First-principles data

Formula & Symmetry & Case & Method & Remark & Result \\
\hline
ferroelectric orthorhombic HfO₂ & - & Sc_{Hf}-Si_{Hf} complex, charge -2, spin 1/2, about C1 symmetry, nucleus: Sc with 7 O at 2.13 to 2.35 Å, part of the defect, 3.25 Å from the atom with the most spin & HSE06 & the electron may be partly the host's own & N↑ − N↓ in the atom's Voronoi cell 0.007 electrons; PAW-sphere s spin population of the atom 0.001 electrons; atomic p spin population ρ_p (PAW sphere) 0.001 electrons; N_d↑ − N_d↓ in the atom's PAW sphere 0.007 electrons \\
diamond cubic Si & - & Sb_{Si}-Se_{Si} complex, charge 0, spin 1/2, about C3v symmetry, nucleus: Si with 4 Si at 2.36 Å, 4.46 Å from the atom with the most spin, mean of 3 alike & r2SCAN on HSE06 geometries & probably depends on the cell's size & N↑ − N↓ in the atom's Voronoi cell 0.002 electrons \\
cubic GaP & - & Te_{P}-Hᵢ complex, charge +1, spin 1/2, about Cs symmetry, nucleus: Ga with 4 P at 2.36 to 2.62 Å, with the most spin & HSE06 & this charge is never the stable one & N↑ − N↓ in the atom's Voronoi cell 0.257 electrons; PAW-sphere s spin population of the atom 0.079 electrons; atomic p spin population ρ_p (PAW sphere) 0.158 electrons; N_d↑ − N_d↓ in the atom's PAW sphere 0.003 electrons \\
4H-SiC & P63mc & C on Si's site next to N on C's site, 4H polytype, charge 0, spin 1/2, on the hexagonal site of C and the quasi-cubic site of Si, about Cs symmetry, nucleus: Si with 4 C at 1.88 to 1.94 Å, 3.05 Å from the atom with the most spin, mean of 2 alike & PBEsol on HSE06 geometries & - & N↑ − N↓ in the atom's Voronoi cell 0.017 electrons \\
hafnon (HfO₄Si) & - & B_{Si}-Y_{Hf} complex, charge -1, spin 1/2, about Cs symmetry, nucleus: Hf with 8 O at 2.10 to 2.26 Å, 4.19 Å from the atom with the most spin & PBEsol on HSE06 geometries & - & N↑ − N↓ in the atom's Voronoi cell 0.009 electrons \\
A-type La₂O₃ & - & Al_{La}-N_{O} complex, charge 0, spin 1/2, on the O site with 6 La at a mean 2.73 Å, about Cs symmetry, nucleus: La with 6 O at 2.36 to 2.85 Å and 1 N at 2.75 Å, 2.75 Å from the atom with the most spin, mean of 2 alike & DD-PBE0 on HSE06 geometries & this charge is never the stable one & N↑ − N↓ in the atom's Voronoi cell -0.003 electrons \\
alpha-Al2O3 & R-3c & Zr on Al's site next to interstitial H, charge -1, spin 1/2, about C1 symmetry, nucleus: Zr with 1 H at 1.77 Å and 6 O at 2.07 to 2.22 Å, part of the defect and with the most spin & DD-PBE0 on HSE06 geometries & - & N↑ − N↓ in the atom's Voronoi cell 0.659 electrons \\
antiferrodistortive O₃SrTi & - & Pt_{Ti}, charge +1, spin 1/2, about C1 symmetry, nucleus: Pt with 6 O at 1.93 to 1.99 Å, part of the defect and with the most spin & PBEsol on HSE06 geometries & some of the distortion may be the host's own & N↑ − N↓ in the atom's Voronoi cell 0.358 electrons \\
monoclinic O₂Zr & - & Ga_{Zr}-Ge_{Zr} complex, charge 0, spin 1/2, about C1 symmetry, nucleus: Zr with 7 O at 2.02 to 2.37 Å, 2.37 Å from the atom with the most spin & r2SCAN on HSE06 geometries & a lower, rearranged state exists & N↑ − N↓ in the atom's Voronoi cell 0.001 electrons \\
sinoite (N₂OSi₂) & - & Cr_{Si}, charge -1, spin 3/2, about C1 symmetry, nucleus: Si with 1 O at 1.62 Å and 3 N at 1.66 to 1.74 Å, 3.02 Å from the atom with the most spin & DD-PBE0 on HSE06 geometries & - & N↑ − N↓ in the atom's Voronoi cell 0.010 electrons \\
indium gallium zinc oxide InGaZnO₄ & P2/m, monoclinic & W_{In}-V_{Ga} complex, Ga and Zn ordered in rows, charge -1, spin 1/2, on the In site with 6 O at a mean 2.19 Å, about C1 symmetry, nucleus: Ga with 5 O at 1.79 to 2.14 Å, 3.62 Å from the atom with the most spin & DD-PBE0 on HSE06 geometries & sensitive to the k-mesh & N↑ − N↓ in the atom's Voronoi cell 0.003 electrons \\
C & Fd3̄m, cubic & Al_{C}-V_{C} complex, charge 0, spin 1/2, about Cs symmetry, nucleus: C with 4 C at 1.53 to 1.54 Å, 5.17 Å from the atom with the most spin, mean of 2 alike & r2SCAN on HSE06 geometries & - & N↑ − N↓ in the atom's Voronoi cell 0.008 electrons \\
wurtzite GaN & - & F_{N}-F_{N} complex, charge +1, spin 1/2, about C1 symmetry, nucleus: Ga with 3 N at 1.97 to 1.99 Å and 1 Ga at 2.51 Å, 3.13 Å from the atom with the most spin & PBEsol on HSE06 geometries & this charge is never the stable one & N↑ − N↓ in the atom's Voronoi cell 0.059 electrons \\
rutile O₂Sn & P4₂/mnm, tetragonal & Al_{Sn}-Ta_{Sn} complex, charge +1, spin 1/2, about Cs symmetry, nucleus: Sn with 6 O at 2.01 to 2.21 Å, 2.21 Å from the atom with the most spin & DD-PBE0 on HSE06 geometries & - & N↑ − N↓ in the atom's Voronoi cell -0.006 electrons \\
alpha-quartz SiO2 & P3221 & Mg on Si's site next to interstitial Na, charge 0, spin 1/2, about C1 symmetry, nucleus: Si with 4 O at 1.60 to 1.62 Å, 3.47 Å from the atom with the most spin & HSE06 & - & N↑ − N↓ in the atom's Voronoi cell 0.003 electrons; PAW-sphere s spin population of the atom -0.002 electrons; atomic p spin population ρ_p (PAW sphere) -0.002 electrons; N_d↑ − N_d↓ in the atom's PAW sphere 0.004 electrons \\
cubic Y2O3 & Ia-3 & interstitial H next to interstitial H, charge -1, spin 1/2, about C3 symmetry, nucleus: Y with 6 O at 2.26 to 2.32 Å and 1 H at 2.46 Å, 2.46 Å from the atom with the most spin, mean of 3 alike & r2SCAN on HSE06 geometries & this charge is never the stable one & N↑ − N↓ in the atom's Voronoi cell -0.004 electrons \\